Compound; Space group; System; Theory; Remark; Result
amorphous InGaZnO4 (cooled at 270 K/ps); -; "O atom (bonded to 2 In, 1 Ga and 1 Zn; 3.98 Å from the defect) at an O vacancy (charge +2; the missing O was bonded to 1 In and 2 Ga; nearest metals Ga at 2.1 Å, In at 2.2 Å, Ga at 2.4 Å, Zn at 3.0 Å and Ga at 3.0 Å)"; r2SCAN; "not checked against measurements; a learned potential made the glass; includes a lasting rearrangement of the glass; without the cell's charged background, about 0.2 eV higher per unit of positive charge; with the core hole its sign may differ"; "initial-state O 1s binding-energy shift (relative to its element's mean in the defect-free film) -0.07 eV; initial-state O 1s binding-energy shift (relative to the same atom without the defect) 0.28 eV"
C on O's site in a stack of amorphous HfO₂ between Pt(111) electrodes; -; at interface 1, 1.2 Å away from the last atomic plane of the electrode, bonded to 2×Hf and 1×Pt, 9.9×10¹³ cm⁻²; HSE06; "one site in one model; the defect moves or rebonds away from this site; includes another atom's leaving its site; includes a wider rearrangement of the stack; run without spin; only its sign was checked against measurements"; shift of the electron barrier (positive if the effective work function rises) 0.06 eV
amorphous carbon-doped silicon oxide (SiCOH) with a methyl/Si molar ratio of unity (represented by Si₂₂C₂₂O₃₃H₆₆); -; one Xe atom, lowest-energy solute site in one amorphous cell, centred 1.34 Å from the nearest atom of the solute-free host, minimum solute–host separation r(Xe–H) = 3.19 Å; r2SCAN+rVV10; "not checked against measurements; the glass is a bond-switching model"; "solution energy (from the free gas, negative if bound) -0.18 eV; zero-point correction to the solution energy 0.01 eV"
Al_Hf + V_O complex at the (010)-plane 180° domain wall in Pca2₁ orthorhombic Hf₀.₅Zr₀.₅O₂; -; with the tetragonal pattern reversed and the polar layers in register, which is locally Pbca, cations ordered in planes that alternate along c, charge +1, defect at (0, 0, 0) and (0.25, -0.25, 0.25) of the non-polar parent's cell, 3-fold O site, one defect per 53 Å² of wall; PBEsol on r2SCAN+rVV10 geometries; "not checked against measurements; uncorrected for its images' field, which can attract the wall"; "binding energy to the wall (positive if they attract) -0.002 eV; size of its energy difference between the two domains 0.001 eV"
gas-phase reaction SiCl3(NMe2) → SiCl2(NMe2) + Cl; -; -; a collision-limit estimate on r2SCAN-D4//PBE0-D3(BJ); not checked against measurements; "log10 of an upper bound on the high-pressure rate constant in s⁻¹ (200 °C) -31.9; log10 of an upper bound on the high-pressure rate constant in s⁻¹ (300 °C) -23.4; log10 of an upper bound on the high-pressure rate constant in s⁻¹ (400 °C) -17.3"
amorphous In-Ga-Zn oxide (In:Ga:Zn = 2:2:1); -; Ga atom (bonded to 5 O at 1.89 to 1.97 Å), defect-free, quenched sample 2; HSE06 on r2SCAN geometries; "such values missed their lab check; a learned potential made the glass"; quadrupole coupling C_Q of ⁷¹Ga -15.2 MHz
hydroxylated monoclinic HfO2(-111), with 2.3 terminal OH and 2.3 bridging OH per nm²; -; "surface Hf atom (bonded to 6 O, and to Cl of the adsorbate; 1.5 Å below the adsorbate-free surface's top heavy atom; one of 2 alike) beside intact adsorbed Si2Cl6, coverage 0.76 per nm²"; r2SCAN ΔSCF on r2SCAN+rVV10 geometries; "its lab check passed, but had no case like this; partly dissociated, with a bond stretched by over 18%; its calibration, in a metal, may not carry over; at best metastable, as a reacted form is lower; less sure for a transition metal in a compound"; core-level Hf 4f7/2 binding energy (from the vacuum level of the adsorbate-free surface, calibrated to one measured line) 21.56 eV
Ni substituted for one Mo atom 0.1 Å beneath the Mo/Si-terminated tetragonal MoSi₂(110) surface; -; -; r2SCAN+rVV10 on rescaled rev-vdW-DF2 geometries; the same calculation in rev-vdW-DF2 missed its lab check on pure metals; "substitution energy (Ni taken from ferromagnetic solid Ni, Mo returned to solid Mo) -0.55 eV; segregation energy (from the like site 4.6 Å deep, negative if this site is favored) -3.00 eV"
amorphous SiO2 with 4.1 OH per nm²; -; "reaction BuCCH → C6H10(HO)* (in which the surface's Si-O bond parts, with what it took from the surface in brackets; BuCCH = 1-hexyne), 1.45 nm² cell"; ωB97M-V//r2SCAN+rVV10; "not checked against measurements; one patch of a glass that a learned potential made; the slab has a lower form"; reaction energy (from the separated reactants to the adsorbed products) -0.65 eV
the reaction CH3Cl* → CH3* + Cl* on Si-terminated PtSi(011) (axes b < a < c); -; -; RPBE//rev-vdW-DF2; the reactant is unbound in this method, so this means little; activation barrier from the adsorbed reactant 0.63 eV
step in which adsorbed (CH₃)₃CN and adsorbed O react to give adsorbed CH₃C(CH₂)(CH₃)N and adsorbed OH on Mo(110); -; -; rev-vdW-DF2; not checked against measurements; reaction energy (each species adsorbed separately) 0.86 eV
amorphous Si₃N₄, surface groups: 4.3 NH₂/nm² + 4.3 NH/nm²; -; "reaction N-H* + MoO2Cl2 → N-MoO2Cl* + HCl at a full inhibitor layer of butanoic acid (bound by nPrCOOH + NH2* → C4H7O2* + NH3; 4.3 per nm²), 1.16 nm² supercell"; r2SCAN+rVV10; "not checked against measurements; its edge-sharing tetrahedra may be unusually reactive; one patch of a glass that a learned potential made; the slab has a lower form"; "transition-state energy (relative to the separated reactants) 0.52 eV; activation barrier (from the adsorbed state) 1.49 eV; reaction energy (from the separated reactants to the adsorbed products) -0.18 eV; reaction energy (from the separated reactants to the separated products) 0.32 eV"
In-Ga-Zn oxide (amorphous, 2:1:2 metal atomic ratio); -; "Ga atom (with a share of the trapped electrons; neighbours O at 1.90, 1.91 and 1.92 Å; nearest metal Ga at 2.57 Å; 1.36 Å from the defect) at an O vacancy (charge 0; the missing O was bonded to 2 Ga and 1 Zn; nearest metals Ga at 1.4 Å, Ga at 1.7 Å, Zn at 2.0 Å, Zn at 3.0 Å and In at 3.2 Å)"; LAK ΔSCF on r2SCAN geometries; "not checked against measurements; a learned potential made the glass"; core-level Ga 2p binding-energy shift (relative to its element's mean in the defect-free film) -0.04 eV
surface-hydroxylated α-Al₂O₃(0001) with 15.3 OH_br per nm²; -; etch step *Al + *OH + HF(g) → *Al-F + H2O(g) (HF turning OH into H2O), 1.37 nm² surface cell; transition-state theory on r2SCAN+rVV10; "not checked against measurements; a lower path may exist"; "log10 of the rate of crossing the barrier in s⁻¹ (from the gas at 1 Torr, per free site, 250 °C) -7.8; log10 of the rate of crossing the barrier in s⁻¹ (from the gas at 1 Torr, per free site, 600 °C) -3.5; log10 of the rate constant of crossing the barrier in s⁻¹ (from the adsorbed state, 25 °C) -21.1; log10 of the rate constant of crossing the barrier in s⁻¹ (from the adsorbed state, 250 °C) -6.3; log10 of the rate constant of crossing the barrier in s⁻¹ (from the adsorbed state, 600 °C) 1.6"
MgO (magnesium oxide); Fm3̄m, No. 225; As substituting for O, charge state +1, 2 unpaired electrons; HSE06; -; "on-site force constant of As (softest direction) 15.0 eV/Å²; on-site force constant of As (intermediate direction) 15.0 eV/Å²; on-site force constant of As (stiffest direction) 21.1 eV/Å²"
the aqueous cleavage of the Ge-Ge bond of GeH2(GeH3)-GeH3 (a cluster model of germanium) by water (helped by NH3); -; 3 further explicit waters, etchant at 1 mol/L, direct path with no adduct; ωB97M-V/C-PCM//B3LYP-D4; "this method missed its lab check; no saddle was found, so a constrained structure stands in for it"; Gibbs energy of the first transition state relative to the separated reactants (Ge-O forms, Ge-Ge breaks and H transfer, 25 °C) 138.9 kJ/mol
HfZrO4; P-1; Er on Zr's site, an ordered alloy; r2SCAN; -; "distance from the Er atom to its nearest neighbour, O (charge 0) 2.15 Å; displacement of the Er atom from the lattice site (charge 0) 0.11 Å"
gaseous trimethoxoaluminium (Al(OMe)3); -; "O atom (bonded to C and Al; one of 3 alike), in the isolated-molecule limit"; r2SCAN on r2SCAN+rVV10 geometries; -; "Bader charge of O (ground state) -1.40 e; Bader charge of O (with the core hole, counting its charge) -0.75 e"
Sb substituting for Si at the coincidence interface of tetragonal MoSi2(110) with Si-terminated 3C-SiC(111); -; one solute atom per 0.71 nm², matched at 4:9 surface cells, rotated by 0.1°, SiC strained by -2% and -2.3%; r2SCAN; "not checked against measurements; an idealized interface, with no sites tried inside the SiC; includes a transfer of charge that parted faces wouldn't have"; free-surface segregation energy from a substitutional site in bulk MoSi2 (negative if bound) (solute on the SiC fracture surface) -3.55 eV
the gas-phase dissociative ionization e⁻ + P(O)H2 → P(O)H⁺ + H + 2 e⁻; -; -; CCSD(T)//ωB97X-D3(BJ); not checked against measurements; thermochemical threshold energy at 0 K 12.35 eV
P42/nmc tetragonal ZrO₂, Sb on 12.5% of cation sites, compensating O vacancies on 3.12% of O sites; -; fully relaxed, single Zr₂₈Sb₄O₆₂ SQS; PBEsol; "not checked against measurements; the tetragonal cell is distorted, and is tetragonal only on average"; mean optical permittivity 5.79
bare W(110); -; reaction SiMe2(C2H4CF3)(NMe2) → SiMe2(C2H4CF3)* + NMe2* (SiMe2(C2H4CF3)(NMe2) = (dimethylamino)dimethyl(3,3,3-trifluoropropyl)silane), 1.13 nm² cell, gas at 10 Pa; transition-state theory on rev-vdW-DF2//r2SCAN+rVV10; "this method missed its lab check on sticking probabilities; a lower path may exist; crowded by its periodic images; with estimated vibrations"; log10 of the rate constant of the reaction from the adsorbed state in s⁻¹ (250 °C) 6.2
InGaZnO₄:Ge (R3m) at a doping concentration of 7.7×10²⁰ cm⁻³ (6.25% of In replaced); -; layered Ga/Zn ordering, periodically repeated neutral impurities, r2SCAN lattice of the pure host crystal, spin-orbit coupling not included; LAK on r2SCAN geometries; not checked against measurements; Fermi level above the conduction band edge 0.967 eV
an O vacancy with added 2 F near the interface of amorphous Al2O3 on amorphous In3GaZn2O8; -; 0.6 Å into the amorphous In3GaZn2O8 from interface 2; HSE06; "one site in one model; not checked against measurements"; binding energy (positive if bound) relative to 2 free F atoms (charge 0 before and after) 10.34 eV